## Sc6WO12 (space group R-3)
r²SCAN results
O rms vibrational amplitude per axis at 0 K: 5.4 pm
O rms vibrational amplitude per axis at 300 K: 7.8 pm
Sc rms vibrational amplitude per axis at 0 K: 4.2 pm
Sc rms vibrational amplitude per axis at 300 K: 7.1 pm
W rms vibrational amplitude per axis at 0 K: 2.6 pm
W rms vibrational amplitude per axis at 300 K: 5.5 pm

## wolframite indium tantalate (space group P2/c)
r²SCAN results
O rms vibrational amplitude per axis at 0 K: 5.4 pm
O rms vibrational amplitude per axis at 300 K: 7.8 pm
In rms vibrational amplitude per axis at 0 K: 3.2 pm
In rms vibrational amplitude per axis at 300 K: 6.6 pm
Ta rms vibrational amplitude per axis at 0 K: 2.7 pm
Ta rms vibrational amplitude per axis at 300 K: 6.1 pm

## beta-NaFeO2-type magnesium tin nitride
r²SCAN results
N rms vibrational amplitude per axis at 0 K: 5.2 pm
N rms vibrational amplitude per axis at 300 K: 7.1 pm
Mg rms vibrational amplitude per axis at 0 K: 5.0 pm
Mg rms vibrational amplitude per axis at 300 K: 7.3 pm
Sn rms vibrational amplitude per axis at 0 K: 3.2 pm
Sn rms vibrational amplitude per axis at 300 K: 6.2 pm

## HgP2 (space group R3m)
r²SCAN results
P rms vibrational amplitude per axis at 0 K: 5.2 pm
P rms vibrational amplitude per axis at 300 K: 10.5 pm
Hg rms vibrational amplitude per axis at 0 K: 5.0 pm
Hg rms vibrational amplitude per axis at 300 K: 19.5 pm